DFT results

DFT (PBEsol) run on orthorhombic NaTa3O8 (Pmmn, no. 59), uniaxial strain ε = -1.2% along [010] finished: electron effective mass = 1.05 electron masses
GFN1-xTB (tight binding) run on monoclinic Sn4PbGe3 (Pm, no. 6), [010], [001] shear strain component = +1.5% finished: energy relative to the unstrained cell = 0.307 meV/atom, shear stress = 0.212 GPa